Computed values

VRuIrZn (F-43m) by DFT (r2SCAN) -> 3d-projected electron count per Zn site in the occupied bands 9.9, centre of gravity of the occupied Zn 3d states with respect to the Fermi energy -7.58 eV
monoclinic Na₃Ba₂PaSe₆ (C2/m, monoclinic) by r²SCAN+rVV10 -> 5p-projected electron count per Ba site in the occupied bands 6.0, DOS-weighted average of E − E_VBM over occupied Ba 5p states -11.96 eV, 6d-projected electron count per Pa site in the occupied bands 2.8, 5f-projected electron count per Pa site in the occupied bands 1.7, DOS-weighted average of E − E_VBM over occupied Pa 5f states -0.76 eV, 4p-projected electron count per Se site in the occupied bands 5.0
Sc2Nb4In3C3 (C2/c) by DFT (r2SCAN) -> 5p-projected electron count per In site in the occupied bands 2.2, centre of gravity of the occupied In 5p states with respect to the Fermi energy -2.86 eV, 2p-projected electron count per C site in the occupied bands 3.2, centre of gravity of the occupied C 2p states with respect to the Fermi energy -4.07 eV
tetragonal Ba₂NpMoO₆ (I4/m, tetragonal) by r²SCAN+U -> 5p-projected electron count per Ba site in the occupied bands 5.9, DOS-weighted average of E − E_VBM over occupied Ba 5p states -12.48 eV, 6d-projected electron count per Np site in the occupied bands 1.6, DOS-weighted average of E − E_VBM over occupied Np 6d states -4.45 eV, 5f-projected electron count per Np site in the occupied bands 3.6, DOS-weighted average of E − E_VBM over occupied Np 5f states -2.16 eV
monoclinic Ti₂Mo₂C₃ (C2/m, monoclinic) by DFT (r2SCAN) -> 3d-projected electron count per Ti site in the occupied bands 2.8, centre of gravity of the occupied Ti 3d states with respect to the Fermi energy -3.19 eV, 4d-projected electron count per Mo site in the occupied bands 5.0, centre of gravity of the occupied Mo 4d states with respect to the Fermi energy -3.42 eV, 2p-projected electron count per C site in the occupied bands 3.2, centre of gravity of the occupied C 2p states with respect to the Fermi energy -4.37 eV
hexagonal Y₃NiAl₃Ge₂ (P6̄2m, hexagonal) by DFT (r2SCAN) -> 4s-projected electron count per Ge site in the occupied bands 1.3, centre of gravity of the occupied Ge 4s states with respect to the Fermi energy -9.13 eV, 4p-projected electron count per Ge site in the occupied bands 3.0, centre of gravity of the occupied Ge 4p states with respect to the Fermi energy -3.00 eV
monoclinic SnMo(PO₄)₂ (C2/m, monoclinic) by r²SCAN+U -> 3p-projected electron count per P site in the occupied bands 1.0, DOS-weighted average of E − E_VBM over occupied P 3p states -6.23 eV, 2p-projected electron count per O site in the occupied bands 5.0, DOS-weighted average of E − E_VBM over occupied O 2p states -4.09 eV
hexagonal La₆MnSb₂ (P6̄2m, hexagonal) by r²SCAN+rVV10 -> 5d-projected electron count per La site in the occupied bands 2.3, centre of gravity of the occupied La 5d states with respect to the Fermi energy -1.45 eV, 4f-projected electron count per La site in the occupied bands 0.1, centre of gravity of the occupied La 4f states with respect to the Fermi energy -1.18 eV, 3d-projected electron count per Mn site in the occupied bands 5.4, centre of gravity of the occupied Mn 3d states with respect to the Fermi energy -3.21 eV
hexagonal Y₃Rh₂PtSn₃ (P6̄2m, hexagonal) by DFT (r2SCAN) -> 4d-projected electron count per Y site in the occupied bands 2.1, centre of gravity of the occupied Y 4d states with respect to the Fermi energy -2.40 eV, 4d-projected electron count per Rh site in the occupied bands 8.5, centre of gravity of the occupied Rh 4d states with respect to the Fermi energy -2.22 eV, 5d-projected electron count per Pt site in the occupied bands 9.0, centre of gravity of the occupied Pt 5d states with respect to the Fermi energy -3.84 eV
tetragonal Cs₂(UO₂)₂(SO₄)₃ (P4̄2₁m, tetragonal) by DFT (r2SCAN) -> 3p-projected electron count per S site in the occupied bands 1.2, DOS-weighted average of E − E_VBM over occupied S 3p states -6.08 eV, 2p-projected electron count per O site in the occupied bands 4.7, DOS-weighted average of E − E_VBM over occupied O 2p states -2.69 eV
tetragonal SrPd₃As (P4/nmm, tetragonal) by DFT (r2SCAN) -> 4d-projected electron count per Pd site in the occupied bands 9.4, centre of gravity of the occupied Pd 4d states with respect to the Fermi energy -2.75 eV, 4s-projected electron count per As site in the occupied bands 1.6, centre of gravity of the occupied As 4s states with respect to the Fermi energy -11.81 eV, 4p-projected electron count per As site in the occupied bands 3.8, centre of gravity of the occupied As 4p states with respect to the Fermi energy -3.84 eV
orthorhombic Tb₃Co₃Ga (Cmcm, orthorhombic) by DFT (r2SCAN) -> 4p-projected electron count per Ga site in the occupied bands 2.5, centre of gravity of the occupied Ga 4p states with respect to the Fermi energy -2.60 eV
C6H13Cl2NO (P-1) by r²SCAN+rVV10 -> 2p-projected electron count per N site in the occupied bands 3.3, DOS-weighted average of E − E_VBM over occupied N 2p states -6.93 eV, 3p-projected electron count per Cl site in the occupied bands 5.4, DOS-weighted average of E − E_VBM over occupied Cl 3p states -1.22 eV
orthorhombic AgAu₁₄Ge (Amm2, orthorhombic) by DFT (r2SCAN) -> 4p-projected electron count per Ge site in the occupied bands 2.9, centre of gravity of the occupied Ge 4p states with respect to the Fermi energy -4.09 eV
tetragonal HfZr₂Ni₄Bi₂Sb₂ (I4̄2m, tetragonal) by DFT (r2SCAN) -> 6s-projected electron count per Bi site in the occupied bands 1.6, DOS-weighted average of E − E_VBM over occupied Bi 6s states -11.26 eV, 6p-projected electron count per Bi site in the occupied bands 3.7, DOS-weighted average of E − E_VBM over occupied Bi 6p states -2.87 eV, 5s-projected electron count per Sb site in the occupied bands 1.5, DOS-weighted average of E − E_VBM over occupied Sb 5s states -10.04 eV
tetragonal TmLuCu₂O₂Se₂ (P4mm, tetragonal) by DFT (r2SCAN) -> 3d-projected electron count per Cu site in the occupied bands 9.8, DOS-weighted average of E − E_VBM over occupied Cu 3d states -2.12 eV, 2p-projected electron count per O site in the occupied bands 4.9, DOS-weighted average of E − E_VBM over occupied O 2p states -4.39 eV, 4p-projected electron count per Se site in the occupied bands 4.9, DOS-weighted average of E − E_VBM over occupied Se 4p states -3.67 eV
orthorhombic AgGeO₃ (Pmma, orthorhombic) by r²SCAN+rVV10 -> 4d-projected electron count per Ag site in the occupied bands 9.4, DOS-weighted average of E − E_VBM over occupied Ag 4d states -3.23 eV, 4s-projected electron count per Ge site in the occupied bands 0.6, DOS-weighted average of E − E_VBM over occupied Ge 4s states -8.55 eV, 4p-projected electron count per Ge site in the occupied bands 1.0, DOS-weighted average of E − E_VBM over occupied Ge 4p states -5.37 eV
rhombohedral Mg₂Pd₃P (R3̄m, rhombohedral) by DFT (r2SCAN) -> 4d-projected electron count per Pd site in the occupied bands 9.4, centre of gravity of the occupied Pd 4d states with respect to the Fermi energy -3.78 eV, 3p-projected electron count per P site in the occupied bands 3.8, centre of gravity of the occupied P 3p states with respect to the Fermi energy -5.04 eV
tetragonal YAuIn₂ (I4/mmm, tetragonal) by DFT (r2SCAN) -> 5p-projected electron count per In site in the occupied bands 2.1, centre of gravity of the occupied In 5p states with respect to the Fermi energy -3.02 eV
tetragonal BiRhIrO₆ (P4₂nm, tetragonal) by DFT (r2SCAN) -> 5d-projected electron count per Ir site in the occupied bands 6.5, centre of gravity of the occupied Ir 5d states with respect to the Fermi energy -4.04 eV, 2p-projected electron count per O site in the occupied bands 4.9, centre of gravity of the occupied O 2p states with respect to the Fermi energy -4.49 eV
tetragonal VCr₃Pd₁₂ (P4/mmm, tetragonal) by DFT (r2SCAN) -> 3d-projected electron count per V site in the occupied bands 3.7, centre of gravity of the occupied V 3d states with respect to the Fermi energy -1.99 eV, 3d-projected electron count per Cr site in the occupied bands 4.8, centre of gravity of the occupied Cr 3d states with respect to the Fermi energy -1.82 eV, 4d-projected electron count per Pd site in the occupied bands 9.3, centre of gravity of the occupied Pd 4d states with respect to the Fermi energy -2.89 eV
triclinic C₆H₆N₄O₈ (P1̄, triclinic) by r²SCAN+rVV10 -> 2p-projected electron count per C site in the occupied bands 2.3, DOS-weighted average of E − E_VBM over occupied C 2p states -6.16 eV, 1s-projected electron count per H site in the occupied bands 0.7, DOS-weighted average of E − E_VBM over occupied H 1s states -5.75 eV, 2p-projected electron count per O site in the occupied bands 4.4, DOS-weighted average of E − E_VBM over occupied O 2p states -3.58 eV
orthorhombic Ba₂PtAg (Amm2, orthorhombic) by DFT (r2SCAN) -> 5p-projected electron count per Ba site in the occupied bands 6.0, centre of gravity of the occupied Ba 5p states with respect to the Fermi energy -14.20 eV, 5d-projected electron count per Pt site in the occupied bands 9.5, centre of gravity of the occupied Pt 5d states with respect to the Fermi energy -2.57 eV, 4d-projected electron count per Ag site in the occupied bands 9.9, centre of gravity of the occupied Ag 4d states with respect to the Fermi energy -5.20 eV
monoclinic LiYb(CO₃)₂ (C2/c, monoclinic) by DFT (r2SCAN) -> 2p-projected electron count per O site in the occupied bands 4.8, DOS-weighted average of E − E_VBM over occupied O 2p states -3.22 eV
Mg2HfZn9 (R-3m) by DFT (r2SCAN) -> 5d-projected electron count per Hf site in the occupied bands 3.8, centre of gravity of the occupied Hf 5d states with respect to the Fermi energy -2.17 eV, 3d-projected electron count per Zn site in the occupied bands 10, centre of gravity of the occupied Zn 3d states with respect to the Fermi energy -8.03 eV
hexagonal Cs₆K₃AlBi₄ (P6₃/mmc, hexagonal) by r²SCAN+rVV10 -> 5p-projected electron count per Cs site in the occupied bands 6.0, DOS-weighted average of E − E_VBM over occupied Cs 5p states -9.94 eV, 3p-projected electron count per K site in the occupied bands 6.0, DOS-weighted average of E − E_VBM over occupied K 3p states -14.89 eV, 3p-projected electron count per Al site in the occupied bands 2.0, 6s-projected electron count per Bi site in the occupied bands 1.8
hexagonal LuPtP (P6̄m2, hexagonal) by DFT (r2SCAN) -> 3p-projected electron count per P site in the occupied bands 3.8, centre of gravity of the occupied P 3p states with respect to the Fermi energy -4.37 eV
tetragonal Y₂RuSi₂ (P4/mbm, tetragonal) by DFT (r2SCAN) -> 4d-projected electron count per Y site in the occupied bands 2.1, centre of gravity of the occupied Y 4d states with respect to the Fermi energy -2.33 eV, 4d-projected electron count per Ru site in the occupied bands 7.4, centre of gravity of the occupied Ru 4d states with respect to the Fermi energy -1.75 eV, 3p-projected electron count per Si site in the occupied bands 2.9, centre of gravity of the occupied Si 3p states with respect to the Fermi energy -2.70 eV
monoclinic Rb₄AuHBr₂ (P2/m, monoclinic) by r²SCAN+rVV10 -> 4p-projected electron count per Rb site in the occupied bands 6.0, DOS-weighted average of E − E_VBM over occupied Rb 4p states -10.42 eV, 5d-projected electron count per Au site in the occupied bands 10, DOS-weighted average of E − E_VBM over occupied Au 5d states -1.88 eV, 1s-projected electron count per H site in the occupied bands 1.6, DOS-weighted average of E − E_VBM over occupied H 1s states -0.10 eV
SrAm3V4O16 (P-4m2) by DFT (r2SCAN) -> 6d-projected electron count per Am site in the occupied bands 1.2, centre of gravity of the occupied Am 6d states with respect to the Fermi energy -4.24 eV, 5f-projected electron count per Am site in the occupied bands 6.0, centre of gravity of the occupied Am 5f states with respect to the Fermi energy -1.12 eV, 3d-projected electron count per V site in the occupied bands 2.9, centre of gravity of the occupied V 3d states with respect to the Fermi energy -4.46 eV
orthorhombic Tl₂CuCl₂F₂ (Cmce, orthorhombic) by r²SCAN+U+rVV10 -> 3p-projected electron count per Cl site in the occupied bands 5.4, DOS-weighted average of E − E_VBM over occupied Cl 3p states -2.32 eV, 2p-projected electron count per F site in the occupied bands 5.7, DOS-weighted average of E − E_VBM over occupied F 2p states -3.66 eV
tetragonal barium indium niobate (P4/mmm, tetragonal) by DFT (r2SCAN) -> 4d-projected electron count per Nb site in the occupied bands 2.6, DOS-weighted average of E − E_VBM over occupied Nb 4d states -4.81 eV, 2p-projected electron count per O site in the occupied bands 5.1, DOS-weighted average of E − E_VBM over occupied O 2p states -2.95 eV